First-principles data

Task: estimate the r²SCAN result for the (In(Hf) + In(Hf)) complex in monoclinic hafnium oxide (charge 0).
Answer: Bader charge on a single O atom at 3.1 Å from the defect centre, the lower of 2 distinct values there -1.34 e, Bader charge on a single O atom at 3.1 Å from the defect centre, the higher of 2 distinct values there -1.28 e, Bader charge on a single O atom at 3.2 Å from the defect centre, the lower of 2 distinct values there -1.28 e, Bader charge on a single O atom at 3.2 Å from the defect centre, the higher of 2 distinct values there -0.74 e, Bader partial charge q on one hafnium atom lying 3.4 Å from the defect center 2.64 e and Bader partial charge q on one oxygen atom lying 3.8 Å from the defect center -1.33 e